Computed values

crystal & space group & method & remark & result \\
\hline
HfZrTiNi4As4 & Pm, #6 & HSE & doubtful: it includes the strain energy of another functional's geometry & formation energy from the elements -0.89 eV per atom \\
Au2SiO3 & Cc & evGW0@PBEsol & - & median optical transition energy E_med 7.964 eV \\